Calculated properties

compound & symmetry & method & density of electronic states g(E) within roughly 0.4 eV on either side of the Fermi level [states/eV per atom] & isotropic shear modulus μ (Hill approximation) [GPa] & VRH Young's modulus [GPa] & maximum phonon frequency at Γ (simulation cell) [cm^-1] & mixing enthalpy with respect to R-3m AuInBi and R-3m AuInSn [meV/atom] & Poisson's ratio from the Hill-averaged bulk and shear moduli \\
\hline
Bi3SnIn4Au4 & Pm & DFT-PBEsol & 0.405 & 13.38 & 37.36 & 152.0 & 3.942 & 0.396 \\